Simulation summary

An O atom (neighbours Ga at 1.83 Å (which has 4 O), Zn at 1.89 Å (4 O), Ga at 1.92 Å (5 O)) in amorphous InGaZnO4 quenched at 270 K/ps (sample 8, generated by quenching, no defect introduced, smeared by 1 eV, energy axis anchored to the peak position measured for ZnO) was studied in r²SCAN with a full core hole (remark: not checked against measurements; a learned potential made the glass), where its O K-edge XANES peak height (absolute cross section, peak 1 of 4) equals 1.11 Mb, its absolute height of the 2nd of 4 peaks in the oxygen K-edge absorption spectrum equals 0.70 Mb, its O K-edge XANES intensity at the top of peak 3 of 4 (as a cross section) equals 0.71 Mb and its cross section at the 4th of 4 maxima in the O K-edge XANES equals 0.43 Mb.
An O atom (neighbours In at 2.07 Å (which has 6 O), In at 2.09 Å (6 O), In at 2.19 Å (6 O)) in amorphous In-Ga-O with In:Ga = 3:1 (sample 8, generated by quenching, no defect introduced, smeared by 1 eV, energy axis anchored to the peak position measured for ZnO) was studied in r²SCAN with half a core hole (remark: not checked against measurements; a learned potential made the glass), where its O K-edge XANES peak height (absolute cross section, peak 1 of 4) equals 0.95 Mb, its absolute height of the 2nd of 4 peaks in the oxygen K-edge absorption spectrum equals 0.81 Mb, its O K-edge XANES intensity at the top of peak 3 of 4 (as a cross section) equals 0.49 Mb and its cross section at the 4th of 4 maxima in the O K-edge XANES equals 0.46 Mb.
Within r²SCAN with half a core hole, an O atom (neighbours Zn at 1.94 Å (which has 4 O), Zn at 1.98 Å (4 O), Zn at 2.00 Å (4 O), In at 2.16 Å (6 O)) in amorphous In-Zn-O with In:Zn = 1:2 (sample 3, generated by quenching, no defect introduced, smeared by 1 eV, energy axis anchored to the peak position measured for ZnO) (remark: not checked against measurements; a learned potential made the glass) is found to have an O K-edge XANES peak height (absolute cross section, peak 1 of 3) of 1.11 Mb, an absolute height of the 2nd of 3 peaks in the oxygen K-edge absorption spectrum of 1.01 Mb and an O K-edge XANES intensity at the top of peak 3 of 3 (as a cross section) of 0.51 Mb.
Within LAK with a full core hole on r²SCAN geometries, an O atom (neighbours Ga at 1.86 Å (which has 4 O), Zn at 1.93 Å (4 O), In at 2.13 Å (3 O); 2.64 Å from the defect) at an O vacancy (charge 0; the missing O was bonded to 1 In and 2 Zn; nearest metals Zn at 1.6 Å, Zn at 1.7 Å, In at 1.8 Å, Zn at 2.8 Å and In at 3.0 Å) in amorphous InGaZnO_x (In/Ga/Zn molar ratio 1/1/4) (convolved with a 1 eV broadening function, energies calibrated on the observed peak of ZnO) (remark: not checked against measurements; a learned potential made the glass) is found to have an O K-edge XANES peak height (absolute cross section, peak 1 of 2) of 1.12 Mb and an absolute height of the 2nd of 2 peaks in the oxygen K-edge absorption spectrum of 0.40 Mb.
Within r²SCAN with half a core hole, an O atom (neighbours Ga at 1.84 Å (which has 4 O), Ga at 1.85 Å (4 O), Ga at 2.00 Å (5 O)) in amorphous Ga-Zn-O with Ga:Zn = 2:1 (sample 8, generated by quenching, no defect introduced, smeared by 1 eV, energy axis anchored to the peak position measured for ZnO) (remark: not checked against measurements; a learned potential made the glass) is found to have an O K-edge XANES peak height (absolute cross section, peak 1 of 3) of 1.14 Mb, an absolute height of the 2nd of 3 peaks in the oxygen K-edge absorption spectrum of 1.19 Mb and an O K-edge XANES intensity at the top of peak 3 of 3 (as a cross section) of 0.47 Mb.
An O atom (neighbours Zn at 1.89 Å (which has 4 O), Zn at 1.92 Å (4 O), Zn at 1.96 Å (4 O), Zn at 2.04 Å (5 O); 3.36 Å from the defect) at an O vacancy (charge +2; the missing O was bonded to 4 Zn; nearest metals Zn at 1.7 Å, Zn at 2.1 Å, Zn at 2.9 Å, Zn at 2.9 Å and Zn at 3.0 Å) in amorphous In-Zn-O with In:Zn = 1:5 (convolved with a 1 eV broadening function, energies calibrated on the observed peak of ZnO) was studied in LAK with a full core hole on r²SCAN geometries (remark: not checked against measurements; a learned potential made the glass), where its O K-edge XANES peak height (absolute cross section, peak 1 of 3) equals 0.93 Mb, its absolute height of the 2nd of 3 peaks in the oxygen K-edge absorption spectrum equals 0.61 Mb and its O K-edge XANES intensity at the top of peak 3 of 3 (as a cross section) equals 0.60 Mb.
An O atom (neighbours In at 2.05 Å (which has 5 O), In at 2.09 Å (5 O), In at 2.21 Å (6 O)) in amorphous In-Zn oxide (In:Zn = 1:1) (defect-free, quenched sample 7, 1 eV broadening, energy scale calibrated to ZnO's measured peak) was studied in r²SCAN with half a core hole (remark: not checked against measurements; a learned potential made the glass), where its O K-edge XANES peak height (absolute cross section, peak 1 of 4) equals 0.83 Mb, its absolute height of the 2nd of 4 peaks in the oxygen K-edge absorption spectrum equals 0.82 Mb, its O K-edge XANES intensity at the top of peak 3 of 4 (as a cross section) equals 0.81 Mb and its cross section at the 4th of 4 maxima in the O K-edge XANES equals 0.47 Mb.
An O atom (neighbours Ga at 1.84 Å (which has 4 O), In at 2.11 Å (6 O), In at 2.14 Å (5 O); 2.73 Å from the defect) at an O vacancy (charge 0; the missing O was bonded to 1 In and 2 Ga; nearest metals In at 1.7 Å, Ga at 1.8 Å, Ga at 2.6 Å, Ga at 3.1 Å and In at 3.8 Å) in amorphous InGaZnO_x (In/Ga/Zn molar ratio 3/2/1) (convolved with a 1 eV broadening function, energies calibrated on the observed peak of ZnO) was studied in LAK with a full core hole on r²SCAN geometries (remark: not checked against measurements; a learned potential made the glass), where its O K-edge XANES peak height (absolute cross section, peak 1 of 5) equals 1.08 Mb, its absolute height of the 2nd of 5 peaks in the oxygen K-edge absorption spectrum equals 0.82 Mb, its O K-edge XANES intensity at the top of peak 3 of 5 (as a cross section) equals 0.52 Mb, its cross section at the 4th of 5 maxima in the O K-edge XANES equals 0.51 Mb and its cross section at the 5th of 5 maxima in the O K-edge XANES equals 0.37 Mb.
Within r²SCAN with half a core hole, an O atom (neighbours Ga at 1.84 Å (which has 5 O), Ga at 1.88 Å (4 O), Zn at 1.96 Å (4 O)) in amorphous Ga-Zn-O with Ga:Zn = 1:1 (sample 3, generated by quenching, no defect introduced, smeared by 1 eV, energy axis anchored to the peak position measured for ZnO) (remark: not checked against measurements; a learned potential made the glass) is found to have an O K-edge XANES peak height (absolute cross section, peak 1 of 3) of 0.69 Mb, an absolute height of the 2nd of 3 peaks in the oxygen K-edge absorption spectrum of 1.07 Mb and an O K-edge XANES intensity at the top of peak 3 of 3 (as a cross section) of 1.00 Mb.
An O atom (neighbours Zn at 1.89 Å (which has 4 O), Zn at 2.04 Å (5 O), Zn at 2.09 Å (4 O), Zn at 2.10 Å (4 O)) in amorphous InGaZnO_x (In/Ga/Zn molar ratio 1/1/2) (sample 6, generated by quenching, no defect introduced, smeared by 1 eV, energy axis anchored to the peak position measured for ZnO) was studied in r²SCAN with half a core hole (remark: not checked against measurements; a learned potential made the glass), where its O K-edge XANES peak height (absolute cross section, peak 1 of 2) equals 1.45 Mb and its absolute height of the 2nd of 2 peaks in the oxygen K-edge absorption spectrum equals 0.47 Mb.
Within r²SCAN with half a core hole, an O atom (neighbours Ga at 2.05 Å (which has 5 O), In at 2.13 Å (4 O), Ga at 2.14 Å (6 O), In at 2.17 Å (6 O)) in amorphous In-Ga-O with In:Ga = 1:2 (sample 1, generated by quenching, no defect introduced, smeared by 1 eV, energy axis anchored to the peak position measured for ZnO) (remark: not checked against measurements; a learned potential made the glass) is found to have an O K-edge XANES peak height (absolute cross section, peak 1 of 3) of 0.96 Mb, an absolute height of the 2nd of 3 peaks in the oxygen K-edge absorption spectrum of 0.83 Mb and an O K-edge XANES intensity at the top of peak 3 of 3 (as a cross section) of 1.00 Mb.
Within LAK with a full core hole on r²SCAN geometries, an O atom (neighbours Zn at 2.02 Å (which has 5 O), In at 2.14 Å (6 O), In at 2.24 Å (5 O), In at 2.29 Å (5 O)) in amorphous In-Zn-O with In:Zn = 5:1 (sample 4, generated by quenching, no defect introduced, smeared by 1 eV, energy axis anchored to the peak position measured for ZnO) (remark: not checked against measurements; a learned potential made the glass) is found to have an O K-edge XANES peak height (absolute cross section, peak 1 of 3) of 1.28 Mb, an absolute height of the 2nd of 3 peaks in the oxygen K-edge absorption spectrum of 0.61 Mb and an O K-edge XANES intensity at the top of peak 3 of 3 (as a cross section) of 0.42 Mb.
An O atom (neighbours Ga at 1.85 Å (which has 5 O), In at 2.09 Å (5 O), In at 2.21 Å (6 O)) in amorphous InGaZnO_x (In/Ga/Zn molar ratio 3/1/1) (sample 7, generated by quenching, no defect introduced, smeared by 1 eV, energy axis anchored to the peak position measured for ZnO) was studied in r²SCAN with a full core hole (remark: not checked against measurements; a learned potential made the glass), where its O K-edge XANES peak height (absolute cross section, peak 1 of 3) equals 0.76 Mb, its absolute height of the 2nd of 3 peaks in the oxygen K-edge absorption spectrum equals 0.87 Mb and its O K-edge XANES intensity at the top of peak 3 of 3 (as a cross section) equals 0.43 Mb.
An O atom (of a hydroxyl; neighbours Zn at 1.99 Å (which has 4 O), Zn at 2.01 Å (4 O), Zn at 2.04 Å (4 O); H at 0.971 Å; 0.97 Å from the defect) at interstitial H (charge +1; as a hydroxyl; nearest metals Zn at 2.5 Å, Zn at 2.5 Å, Zn at 2.6 Å, Ga at 3.1 Å and In at 3.6 Å) in amorphous In-Ga-Zn oxide (In:Ga:Zn = 1:3:6) (1 eV broadening, energy scale calibrated to ZnO's measured peak) was studied in r²SCAN with a full core hole (remark: not checked against measurements; a learned potential made the glass; includes a lasting rearrangement of the glass), where its O K-edge XANES peak height (absolute cross section, peak 1 of 3) equals 1.27 Mb, its absolute height of the 2nd of 3 peaks in the oxygen K-edge absorption spectrum equals 1.27 Mb and its O K-edge XANES intensity at the top of peak 3 of 3 (as a cross section) equals 0.45 Mb.
An O atom (neighbours Ga at 1.85 Å (which has 4 O), Ga at 1.88 Å (4 O), Ga at 1.93 Å (4 O); 2.43 Å from the defect) at an O vacancy (charge +2; the missing O was bonded to 3 Ga; nearest metals Ga at 2.0 Å, Ga at 2.1 Å, Ga at 2.7 Å, Ga at 2.7 Å and Zn at 3.2 Å) in amorphous Ga-Zn-O with Ga:Zn = 5:1 (convolved with a 1 eV broadening function, energies calibrated on the observed peak of ZnO) was studied in LAK with a full core hole on r²SCAN geometries (remark: not checked against measurements; a learned potential made the glass), where its O K-edge XANES peak height (absolute cross section, peak 1 of 2) equals 1.27 Mb and its absolute height of the 2nd of 2 peaks in the oxygen K-edge absorption spectrum equals 0.95 Mb.
Within r²SCAN with half a core hole, an O atom (neighbours Ga at 1.88 Å (which has 4 O), Zn at 1.98 Å (4 O), Zn at 2.04 Å (4 O), In at 2.48 Å (6 O)) in amorphous In-Ga-Zn oxide (In:Ga:Zn = 1:2:1) (defect-free, quenched sample 6, 1 eV broadening, energy scale calibrated to ZnO's measured peak) (remark: not checked against measurements; a learned potential made the glass) is found to have an absorption cross-section at the only O K-edge peak of 1.42 Mb.
Within r²SCAN with a full core hole, an O atom (neighbours In at 2.09 Å (which has 5 O), In at 2.09 Å (5 O), Ga at 2.09 Å (6 O)) in amorphous InGaZnO_x (In/Ga/Zn molar ratio 2/3/1) (sample 4, generated by quenching, no defect introduced, smeared by 1 eV, energy axis anchored to the peak position measured for ZnO) (remark: not checked against measurements; a learned potential made the glass) is found to have an O K-edge XANES peak height (absolute cross section, peak 1 of 5) of 0.77 Mb, an absolute height of the 2nd of 5 peaks in the oxygen K-edge absorption spectrum of 1.03 Mb, an O K-edge XANES intensity at the top of peak 3 of 5 (as a cross section) of 0.62 Mb, a cross section at the 4th of 5 maxima in the O K-edge XANES of 0.60 Mb and a cross section at the 5th of 5 maxima in the O K-edge XANES of 0.42 Mb.
An O atom (neighbours Ga at 1.85 Å (which has 4 O), Zn at 2.01 Å (4 O), In at 2.13 Å (6 O), Zn at 2.28 Å (4 O)) in amorphous In-Ga-Zn oxide (In:Ga:Zn = 1:4:1) (defect-free, quenched sample 1, 1 eV broadening, energy scale calibrated to ZnO's measured peak) was studied in r²SCAN with a full core hole (remark: not checked against measurements; a learned potential made the glass), where its O K-edge XANES peak height (absolute cross section, peak 1 of 3) equals 1.10 Mb, its absolute height of the 2nd of 3 peaks in the oxygen K-edge absorption spectrum equals 1.00 Mb and its O K-edge XANES intensity at the top of peak 3 of 3 (as a cross section) equals 0.57 Mb.
Within LAK with a full core hole on r²SCAN geometries, an O atom (of a hydroxyl; neighbours Ga at 1.91 Å (which has 4 O), Ga at 1.94 Å (5 O); H at 0.997 Å; 1.0 Å from the defect) at interstitial H (charge +1; as a hydroxyl; nearest metals Ga at 2.4 Å, Ga at 2.5 Å, Ga at 2.5 Å, Zn at 2.6 Å and In at 3.1 Å) in amorphous InGaZnO_x (In/Ga/Zn molar ratio 1/3/2) (convolved with a 1 eV broadening function, energies calibrated on the observed peak of ZnO) (remark: not checked against measurements; a learned potential made the glass) is found to have an absorption cross-section at the only O K-edge peak of 1.49 Mb.
An O atom (neighbours Zn at 1.98 Å (which has 4 O), In at 2.11 Å (6 O), In at 2.18 Å (6 O), In at 2.19 Å (5 O); 2.28 Å from the defect) at an O vacancy (charge +2; the missing O was bonded to 3 In and 1 Zn; nearest metals In at 2.2 Å, In at 2.4 Å, In at 2.4 Å, Zn at 2.9 Å and Ga at 3.5 Å) in amorphous InGaZnO_x (In/Ga/Zn molar ratio 2/1/1) (convolved with a 1 eV broadening function, energies calibrated on the observed peak of ZnO) was studied in r²SCAN with half a core hole (remark: not checked against measurements; a learned potential made the glass; includes a lasting rearrangement of the glass), where its O K-edge XANES peak height (absolute cross section, peak 1 of 2) equals 1.30 Mb and its absolute height of the 2nd of 2 peaks in the oxygen K-edge absorption spectrum equals 1.22 Mb.
An O atom (neighbours Zn at 2.10 Å (which has 5 O), In at 2.19 Å (5 O), In at 2.21 Å (5 O), In at 2.48 Å (6 O), In at 2.53 Å (6 O)) in amorphous InGaZnO_x (In/Ga/Zn molar ratio 2/1/3) (sample 7, generated by quenching, no defect introduced, smeared by 1 eV, energy axis anchored to the peak position measured for ZnO) was studied in r²SCAN with a full core hole (remark: not checked against measurements; a learned potential made the glass), where its absorption cross-section at the only O K-edge peak equals 1.15 Mb.
An O atom (neighbours Ga at 1.86 Å (which has 4 O), Ga at 1.91 Å (4 O), Zn at 2.05 Å (4 O), Zn at 2.05 Å (4 O); 3.43 Å from the defect) at an O vacancy (charge +2; the missing O was bonded to 1 Ga and 2 Zn; nearest metals Zn at 2.5 Å, Zn at 2.5 Å, Ga at 2.9 Å, Ga at 3.1 Å and Ga at 3.4 Å) in amorphous Ga-Zn-O with Ga:Zn = 1:2 (convolved with a 1 eV broadening function, energies calibrated on the observed peak of ZnO) was studied in LAK with a full core hole on r²SCAN geometries (remark: not checked against measurements; a learned potential made the glass; includes a lasting rearrangement of the glass), where its O K-edge XANES peak height (absolute cross section, peak 1 of 2) equals 0.97 Mb and its absolute height of the 2nd of 2 peaks in the oxygen K-edge absorption spectrum equals 1.02 Mb.
An O atom (of a hydroxyl; neighbours Ga at 1.87 Å (which has 4 O), Ga at 1.99 Å (5 O); H at 0.969 Å; 0.97 Å from the defect) at interstitial H (charge +1; as a hydroxyl; nearest metals Ga at 2.4 Å, Ga at 2.5 Å, Ga at 2.6 Å, Ga at 3.0 Å and Ga at 3.4 Å) in amorphous In-Ga-O with In:Ga = 1:5 (convolved with a 1 eV broadening function, energies calibrated on the observed peak of ZnO) was studied in LAK with a full core hole on r²SCAN geometries (remark: not checked against measurements; a learned potential made the glass), where its O K-edge XANES peak height (absolute cross section, peak 1 of 2) equals 1.66 Mb and its absolute height of the 2nd of 2 peaks in the oxygen K-edge absorption spectrum equals 0.78 Mb.
Within r²SCAN with a full core hole, an O atom (of a hydroxyl; neighbours Zn at 2.02 Å (which has 4 O), Zn at 2.06 Å (4 O), In at 2.20 Å (5 O); H at 0.990 Å; 0.99 Å from the defect) at interstitial H (charge +1; as a hydroxyl; nearest metals Zn at 2.4 Å, Zn at 2.4 Å, Zn at 2.6 Å, Zn at 2.6 Å and In at 2.6 Å) in amorphous In-Zn-O with In:Zn = 1:3 (convolved with a 1 eV broadening function, energies calibrated on the observed peak of ZnO) (remark: not checked against measurements; a learned potential made the glass) is found to have an absorption cross-section at the only O K-edge peak of 1.59 Mb.